{"compound": "orthorhombic Zr4TiZn", "space_group": "Cmmm", "system": "neutral Ti-on-Zn antisite defect, 36-atom host supercell", "method": "r2SCAN+rVV10", "density of states within about 0.4 eV of the Fermi energy [states/eV per atom]": 1.193}
{"compound": "HfNbCS", "space_group": "P-6m2", "system": "Ta substituting for Nb, 1 in 8", "method": "OFR2", "density of states within about 0.4 eV of the Fermi energy [states/eV per atom]": 0.345}
{"compound": "tetragonal PdNiGe", "space_group": "P4/nmm", "system": "Fe on the Ni site, doped with 12.5% iron", "method": "OFR2", "density of states within about 0.4 eV of the Fermi energy [states/eV per atom]": 0.366}
{"compound": "orthorhombic HfZrO2Se2", "space_group": "Pmm2", "system": "neutral Zr-on-Hf antisite defect, 24-atom host supercell", "method": "HSE06@PBE", "calculated largest energy gap near the Fermi level [eV]": 1.799, "calculated electronic gap between occupied and empty levels [eV]": 1.799}
{"compound": "Heusler Co2FeSi", "system": "Nb on the Fe site, substituted fraction x = 1/8", "method": "DFT (PBEsol)", "remark": "doubtful", "near-EF spin polarization [%]": -58.61}
{"compound": "monoclinic V3Mo8", "space_group": "C2/m", "method": "HSE06 hybrid DFT", "density of states within about 0.4 eV of the Fermi energy [states/eV per atom]": 0.437}
{"compound": "Ti4CuZn", "space_group": "P4/mmm", "system": "(110) surface, 10.3 Å film", "method": "HSE06 hybrid DFT", "density of states within about 0.2 eV of the Fermi energy [states/eV per atom]": 0.691}
{"compound": "TiCoAl2", "system": "(11-20) film, about 8 Å thick (on the ordered crystal's own axes), with Ge for the outermost Al", "method": "r2SCAN meta-GGA", "remark": "doubtful: the run may have ended in a false, metastable or unconverged electronic or spin state", "density of states within about 0.2 eV of the Fermi energy [states/eV per atom]": 0.665, "near-EF spin polarization [%]": -4.86, "largest single-site spin moment (m_max) [μB]": 1.723}
{"compound": "monoclinic B8PAs6Sb", "space_group": "Cm", "system": "neutral vacancy on the As sublattice (site 4 of 6), vs. pure elements, 32 atoms/cell", "method": "r2SCAN meta-GGA", "E_f [eV]": 5.8}
{"compound": "hexagonal MnNiSn", "space_group": "P63/mmc", "method": "TM", "magnetization M [Bohr magnetons per atom]": 1.2}
{"compound": "triclinic Ga3AlN2Sb2", "space_group": "P1", "system": "neutral vacancy on the N sublattice (site 2 of 4), vs. pure elements, 32 atoms/cell", "method": "MACE-MPA-0 (machine-learned potential)", "E_f [eV]": 1.2}
{"compound": "cubic HfPdCuGa(110) surface", "space_group": "F-43m", "system": "8.8-Å-thick slab", "method": "r2SCAN meta-GGA", "work function [eV]": 4.3}
{"compound": "trigonal Pb2SnSTe2(11-20) surface", "space_group": "P3m1", "system": "8.8-Å-thick slab", "method": "r2SCAN+rVV10+SOC", "E_vac − E_CBM [eV]": 3.9}
{"compound": "tetragonal Pt5AlSn", "space_group": "P4/mmm", "system": "neutral vacancy on the Pt sublattice (11-fold site), 28-atom host supercell", "method": "HSE06 hybrid DFT", "density of states within about 0.4 eV of the Fermi energy [states/eV per atom]": 0.333}
{"compound": "Li2PbO3", "system": "(010)-cut slab, thickness ≈ 14 Å, Zr substituted for the outermost Pb", "method": "DFT (PBEsol)", "E_vac − E_CBM [eV]": 5.0}
{"compound": "triclinic Ag4Al5", "space_group": "P-1", "system": "Pd on the Ag site (site 1 of 2), substituted fraction x = 1/16", "method": "r2SCAN meta-GGA", "substitutional energy [eV]": -1.6}